DFT results

Formula, Space group, Method, Result
SnSiSe3, Ibam, rev-vdW-DF2, net magnetic moment μ 0.00 μB/atom
ordered CrSeI0.5Br0.5, "P3m1, trigonal", r²SCAN+rVV10, V/N 24.4 A^3/atom